First-principles data

r²SCAN with HSE06 band edges predicts that niobium on the tungsten site in monoclinic ZnWO$_{4}$ (remark: further charges may be stable) has a unpaired electrons (charge +3) of 0.00, a unpaired electrons (charge 0) of 1 and a unpaired electrons (charge -1) of 0.00.
r²SCAN with HSE06 band edges predicts that aluminum on the germanium site in post-perovskite MgGeO$_{3}$ (space group Cmcm) (remark: further charges may be stable) has a unpaired electrons (charge 0) of 1 and a unpaired electrons (charge -1) of 0.00.
r²SCAN with HSE06 band edges predicts that a gallium vacancy defect in ordered In$_{1.5}$Ga$_{0.5}$O$_{3}$ (space group R-3) (site 3a at 0 0 0) (remark: further charges may be stable) has a unpaired electrons (charge +2) of 1, a unpaired electrons (charge +1) of 0.00, a unpaired electrons (charge 0) of 1, a unpaired electrons (charge -2) of 1 and a unpaired electrons (charge -3) of 0.00.
r²SCAN with HSE06 band edges predicts that In on Cu's site in SrCuInS3 (space group P21/m) has a unpaired electrons (charge +2) of 0.00, a unpaired electrons (charge +1) of 1 and a unpaired electrons (charge 0) of 0.00.
r²SCAN+rVV10 with HSE06 band edges gives a tellurium vacancy defect in α-GaTe (site 4i at 0.34 0 0.32) a unpaired electrons (charge 0) of 0.00, a unpaired electrons (charge -1) of 1 and a unpaired electrons (charge -2) of 0.00.
r²SCAN with HSE06 band edges predicts that fluorine on the oxygen site in Ca$_{4}$Nb$_{2}$O$_{9}$ (space group P2$_{1}$/c) (site 4e at 0.17 0.17 0.55) (remark: further charges may be stable) has a unpaired electrons (charge +1) of 0.00 and a unpaired electrons (charge 0) of 1.
r²SCAN+rVV10 with HSE06 band edges predicts that a cadmium interstitial in ordered Mg$_{0.25}$Cd$_{0.75}$Te (space group Amm2) (remark: further charges may be stable) has a unpaired electrons (charge +2) of 0.00, a unpaired electrons (charge +1) of 1 and a unpaired electrons (charge 0) of 0.00.
r²SCAN+rVV10 with HSE06 band edges gives a chlorine vacancy defect in Rb$_{2}$SeI$_{2}$Cl$_{4}$ (space group I4/m) a unpaired electrons (charge +1) of 0.00, a unpaired electrons (charge 0) of 1 and a unpaired electrons (charge -1) of 0.00.
r²SCAN with HSE06 band edges gives a gallium-on-sulfur antisite defect in hexagonal Ga$_{2}$S$_{3}$ (space group P6$_{1}$) (site 6a at 0.0 0.35 0.87) (remark: further charges may be stable) a unpaired electrons (charge +3) of 0.00, a unpaired electrons (charge +2) of 1, a unpaired electrons (charge +1) of 0.00 and a unpaired electrons (charge -1) of 0.00.
r²SCAN with HSE06 band edges gives B vacancy in wurtzite BP (space group P63mc) (remark: further charges may be stable) a unpaired electrons (charge 0) of 1, a unpaired electrons (charge -1) of 0.00 and a unpaired electrons (charge -2) of 1.
r²SCAN with HSE06 band edges gives an oxygen interstitial in NdOCl (space group P4/nmm) a unpaired electrons (charge +2) of 0.00, a unpaired electrons (charge 0) of 0.00, a unpaired electrons (charge -1) of 1 and a unpaired electrons (charge -2) of 0.00.
r²SCAN with HSE06 band edges gives fluorine on the oxygen site in rutile HfO$_{2}$ a unpaired electrons (charge +1) of 0.00, a unpaired electrons (charge 0) of 1 and a unpaired electrons (charge -1) of 0.00.
r²SCAN with HSE06 band edges gives tantalum on the zirconium site in ZrP$_{2}$O$_{7}$ (space group Pnnm) (remark: further charges may be stable; The perfect crystal gains by a distortion that a defect or a carrier set off in another calculation, so it is probably unstable at 0 K, and these numbers are for the undistorted form) a unpaired electrons (charge +1) of 0.00 and a unpaired electrons (charge 0) of 1.
r²SCAN+rVV10 with HSE06 band edges predicts that nitrogen on the selenium site in Al$_{2}$Se$_{3}$ (space group Cc) (site 4a at 0.16 0.08 0.38) (remark: further charges may be stable) has a unpaired electrons (charge 0) of 1 and a unpaired electrons (charge -1) of 0.00.
r²SCAN with HSE06 band edges predicts that a nitrogen interstitial in ordered In$_{0.5}$Ga$_{0.5}$N (space group I-42d) (remark: further charges may be stable) has a unpaired electrons (charge +3) of 0.00, a unpaired electrons (charge +2) of 1 and a unpaired electrons (charge +1) of 2.
r²SCAN+rVV10 with HSE06 band edges predicts that Ag on Zn's site in Ag2ZnSiTe4 (space group I-4) has a unpaired electrons (charge 0) of 1 and a unpaired electrons (charge -1) of 0.00.
r²SCAN with HSE06 band edges gives Li on Ca's site in K2Ca6Si4O15 (space group P2/c) (site 2e at 0 0.7 0.25) (remark: further charges may be stable) a unpaired electrons (charge 0) of 1 and a unpaired electrons (charge -1) of 0.00.
r²SCAN+rVV10 with HSE06 band edges predicts that O on F's site in CH10AlFN2O6P2 (space group Cmcm) (remark: further charges may be stable) has a unpaired electrons (charge +1) of 2, a unpaired electrons (charge 0) of 1 and a unpaired electrons (charge -1) of 0.00.
r²SCAN with HSE06 band edges predicts that Al on Ti's site in CaTiSiO5 (space group C2/c) has a unpaired electrons (charge +2) of 1, a unpaired electrons (charge +1) of 0.00, a unpaired electrons (charge 0) of 1 and a unpaired electrons (charge -1) of 0.00.
r²SCAN+rVV10 with HSE06 band edges predicts that Si on P's site in Sr2GaSiP (space group P21/m) (remark: further charges may be stable) has a unpaired electrons (charge +1) of 0.00 and a unpaired electrons (charge 0) of 1.
r²SCAN with HSE06 band edges gives a zirconium interstitial in ordered Hf$_{0.5}$Zr$_{0.5}$O$_{2}$ (space group P-1) (remark: further charges may be stable) a unpaired electrons (charge +4) of 0.00, a unpaired electrons (charge +3) of 1, a unpaired electrons (charge +2) of 0.00, a unpaired electrons (charge +1) of 1 and a unpaired electrons (charge 0) of 0.00.
r²SCAN with HSE06 band edges gives an oxygen interstitial in monoclinic SrAl$_{2}$O$_{4}$ a unpaired electrons (charge +1) of 1, a unpaired electrons (charge 0) of 0.00, a unpaired electrons (charge -1) of 1 and a unpaired electrons (charge -2) of 0.00.
r²SCAN with HSE06 band edges gives a silicon vacancy defect in Na$_{2}$MgSi$_{5}$O$_{12}$ pyroxene (site 2f at 0.5 0.85 0.25) a unpaired electrons (charge -3) of 1 and a unpaired electrons (charge -4) of 0.00.
r²SCAN+rVV10 with HSE06 band edges gives a thallium interstitial in TlNdS$_{2}$ (space group R-3m) (remark: further charges may be stable) a unpaired electrons (charge +1) of 0.00, a unpaired electrons (charge 0) of 1 and a unpaired electrons (charge -1) of 0.00.
r²SCAN with HSE06 band edges gives Li on Mg's site in rock-salt MgSe (space group Fm-3m) (remark: further charges may be stable) a unpaired electrons (charge 0) of 1 and a unpaired electrons (charge -1) of 0.00.
r²SCAN with HSE06 band edges predicts that chlorine on the sulfur site in Ir$_{2}$S$_{3}$ (space group Pbcn) (site 8d at 0.15 0.11 0.39) (remark: further charges may be stable) has a unpaired electrons (charge +1) of 0.00 and a unpaired electrons (charge 0) of 1.
r²SCAN with HSE06 band edges predicts that chromium on the zinc site in ordered ZnSiAs$_{0.5}$P$_{1.5}$ (space group C2) has a unpaired electrons (charge +1) of 3, a unpaired electrons (charge 0) of 4 and a unpaired electrons (charge -1) of 5.
r²SCAN+rVV10 with HSE06 band edges gives carbon on the antimony site in ordered Ba$_{1.5}$Sr$_{1.5}$SbN (space group P6$_{3}$/mmc) (site 2a at 0 0 0) a unpaired electrons (charge +1) of 2, a unpaired electrons (charge 0) of 1 and a unpaired electrons (charge -1) of 0.00.
r²SCAN with HSE06 band edges predicts that Li on Ca's site in Ca2MgWO6 (space group P21/c) has a unpaired electrons (charge +1) of 0.00, a unpaired electrons (charge 0) of 1 and a unpaired electrons (charge -1) of 0.00.
r²SCAN with HSE06 band edges predicts that a nitrogen-on-silicon antisite defect in YSi$_{3}$N$_{5}$ (space group P2$_{1}$2$_{1}$2$_{1}$) (site 4a at 0.03 0.66 0.84) (remark: further charges may be stable) has a unpaired electrons (charge +1) of 0.00, a unpaired electrons (charge 0) of 1 and a unpaired electrons (charge -1) of 0.00.
r²SCAN+rVV10 with HSE06 band edges predicts that Sn on As's site in In3AsSe6 (space group P-1) has a unpaired electrons (charge +1) of 0.00, a unpaired electrons (charge 0) of 1 and a unpaired electrons (charge -1) of 0.00.
r²SCAN with HSE06 band edges predicts that an oxygen interstitial in ordered Hf$_{0.75}$Zr$_{0.25}$O$_{2}$ (space group P-1) has a unpaired electrons (charge +2) of 0.00, a unpaired electrons (charge +1) of 1, a unpaired electrons (charge 0) of 0.00 and a unpaired electrons (charge -2) of 0.00.